{"formula": "NiAu2Bi4", "sg": "R-3m", "xc": "r²SCAN+rVV10", "absolute value of eQV_zz/h at the gold nucleus [MHz]": 91.6, "position of the highest-frequency peak in the gold NQR spectrum [MHz]": 45.8}
{"formula": "PtAg2Au", "sg": "C2/m", "xc": "r2SCAN meta-GGA", "platinum electric field gradient (V_zz) [×10²¹ V/m²]": -7.26, "asymmetry parameter η of the Pt EFG tensor": 0.73, "gold electric field gradient (V_zz) [×10²¹ V/m²]": 12.6, "asymmetry parameter η of the Au EFG tensor": 0.69}
{"formula": "CeScH2Br4", "sg": "P-6m2, no. 187", "xc": "HSE06 hybrid DFT", "theoretical minimum direct band gap [eV]": 3.23}
{"formula": "ordered Ga0.125Al0.875N", "sg": "Cm, no. 8", "xc": "r2SCAN meta-GGA", "remark": "signs depend on the cell's orientation", "second-order nonlinear coefficient d11 [pm/V]": 2.49, "second-order nonlinear coefficient d32 [pm/V]": 0.34, "second-order nonlinear coefficient d13 [pm/V]": 0.32, "second-order nonlinear coefficient d33 [pm/V]": -0.31, "second-order nonlinear coefficient d12 [pm/V]": 0.30, "second-order nonlinear coefficient d31 [pm/V]": 0.01}
{"formula": "CaY2Te4", "sg": "P2/m", "xc": "r²SCAN with spin–orbit coupling", "remark": "The undoped crystal's own electrons and holes change the coefficient by 10 μV/K or more up to 10¹⁹ per cm³ at 900 K, and the second set's often at heavier doping and lower temperature too. Those values hang on the gap, and on giving electrons and holes the same relaxation time. r2SCAN usually makes a gap too narrow. HSE06 gives these bands a gap of 0.90 eV", "S_undoped(900 K) with DOS scattering [μV/K]": -9}
{"formula": "MgTaNi14", "sg": "P4/mmm, no. 123", "xc": "r²SCAN with spin–orbit coupling", "magnetocrystalline anisotropy constant [MJ/m³]": 0.47, "magnetocrystalline anisotropy energy [meV per magnetic atom]": 0.044, "magnetocrystalline anisotropy field μ₀H_A [T]": 2.5, "dimensionless magnetic hardness (κ)": 1.64, "BH_max limit [kJ/m³]": 44}
{"formula": "SrBe2N2", "sg": "I4/mcm, no. 140", "case": "Eu_Sr, in the growth that favours it most", "xc": "r²SCAN with HSE06 band edges", "midgap formation energy [eV]": 0.04}
{"formula": "LaCo5Zn7", "sg": "Imm2, no. 44", "xc": "r²SCAN with spin–orbit coupling", "orbital moment μ_L of La for spins parallel to the c axis [μ_B]": -0.005}
{"formula": "F-43m NbFeSb(110) on Pbca ZnSb(010)", "xc": "r²SCAN+rVV10 with HSE06 band edges", "remark": "this method missed its lab check", "band offset VBM(film) − VBM(substrate) [eV]": -0.40, "band offset CBM(film) − CBM(substrate) [eV]": 0.28}
{"formula": "Na3Tm2InSe6", "sg": "C2/m, no. 12", "case": "Mn_In, in the growth that favours it most", "xc": "r²SCAN+rVV10 with HSE06 band edges", "charge-state +1 formation energy (E_F at the VB maximum) [eV]": -0.35, "charge-state 0 formation energy (E_F at the VB maximum) [eV]": 0.21, "charge-state -1 formation energy (E_F at the VB maximum) [eV]": 1.10}
{"formula": "high-temperature La2WO6", "case": "Nb_W, site 4b at 0.17 0.73 0.99, in the growth that favours it most", "xc": "r²SCAN with HSE06 band edges", "remark": "further charges may be stable", "charge-state -1 formation energy (E_F at the VB maximum) [eV]": 2.47}
{"formula": "Cr2ZrSe4", "sg": "C2/m, no. 12", "xc": "r²SCAN with spin–orbit coupling", "magnetocrystalline anisotropy constant [MJ/m³]": 0.012, "magnetocrystalline anisotropy energy [meV per magnetic atom]": 0.0054}
{"formula": "wurtzite ZnO", "sg": "P63mc", "case": "interstitial Mn, in the growth that favours it most", "xc": "r²SCAN with HSE06 band edges", "remark": "further charges may be stable", "midgap formation energy [eV]": 0.70}
{"formula": "P-3m1 SnS2 (0001) grown on R-3m Bi2Te2Se (0001)", "xc": "r²SCAN+rVV10 with HSE06 band edges", "remark": "this method missed its lab check", "band offset CBM(film) − CBM(substrate) [eV]": 0.25}
{"formula": "cubic double perovskite Ba2LuOsO6", "xc": "r²SCAN with spin–orbit coupling", "orbital moment μ_L of Os for spins parallel to the c axis [μ_B]": -0.087, "orbital moment μ_L of O for spins parallel to the c axis [μ_B]": 0.009, "orbital magnetic moment of osmium with spins along [110] [μ_B]": -0.086, "orbital magnetic moment of oxygen with spins along [110] [μ_B]": 0.009}
{"formula": "La3Ir2Zn9", "sg": "Immm", "case": "193Ir Mössbauer spectrum", "xc": "r2SCAN meta-GGA", "electric quadrupole splitting at the iridium nucleus [mm/s]": 4.40, "iridium electric field gradient (V_zz) [×10²¹ V/m²]": 25.9, "asymmetry parameter η of the Ir EFG tensor": 0.81}
{"formula": "Ba4Zn3Ga2", "sg": "C2/m, no. 12", "xc": "r2SCAN meta-GGA", "distance between the nearest zinc and gallium atoms [angstrom]": 2.62, "first-neighbor distance r(Zn–Zn) [angstrom]": 2.64, "distance between the nearest barium and gallium atoms [angstrom]": 3.44}
{"formula": "SrLaGa", "sg": "Cmcm, no. 63", "xc": "r2SCAN meta-GGA", "ρλ figure of merit along the worst transport axis [×10⁻¹⁶ Ω m²]": 71.3}
{"formula": "LaCrWO6", "sg": "P-31c", "xc": "r²SCAN with spin–orbit coupling", "orbital moment μ_L of Cr for spins parallel to the c axis [μ_B]": -0.026}
{"formula": "AlSe", "sg": "P63/mmc", "xc": "HSE06 with spin–orbit coupling", "intrinsic S_cc(900 K) [μV/K]": 479}
{"formula": "GaV2Cl6", "sg": "C2/m", "xc": "r²SCAN+U+rVV10 shifted to the HSE06 gap", "589 nm absorption coefficient due to k-conserving transitions [per μm]": 26}
{"formula": "Tl2MgPaSe4", "sg": "P2/m, no. 10", "xc": "r²SCAN+rVV10", "atomic volume [Å³ per atom]": 28.0}
{"formula": "La4SnP2", "sg": "Cmcm, no. 63", "xc": "r²SCAN+rVV10", "plasma frequency [eV]": 1.84, "root mean square (RMS) electron velocity on the Fermi surface [×10⁵ m/s]": 2.79, "ρ_0λ product [×10⁻¹⁶ Ω m²]": 43.6, "smallest principal plasma frequency [eV]": 0.57, "largest principal plasma frequency [eV]": 2.39, "figure of merit ρλ along the optimal transport axis [×10⁻¹⁶ Ω m²]": 25.0}
{"formula": "LaPtZnGe2", "sg": "I-4m2, no. 119", "xc": "r2SCAN meta-GGA", "asymmetry parameter η of the Ge EFG tensor": 0.17}